Simulation summary

MACE-MPA-0 (machine-learned potential) run on Mg2Zn2Se3Te (C2) finished: polycrystalline shear modulus in the Voigt-Reuss-Hill approximation = 19.58 GPa, Hill-averaged Young's modulus = 51.57 GPa, isotropic Poisson ratio (VRH) = 0.317, longitudinal sound velocity vl (polycrystalline) = 4.180 km/s, transverse sound velocity vt of the polycrystalline aggregate = 2.163 km/s, ΘD (elastic) = 240.3 K
SCAN+rVV10 run on BiO2 (C2/c) finished: computed energy gap = 1.53 eV; vs experiment: optical gap 2.0 eV (monoclinic, powder, UV-Vis diffuse reflectance)
HSE06 run on NiB (Cmcm) finished: lowest Γ-point phonon frequency excluding acoustic modes (imaginary reported as negative) = 201.0 cm-1
LAK run on BaSrPBr (R3m) (remark: doubtful) finished: hole conductivity effective mass (directional harmonic mean) = 2.291 mₑ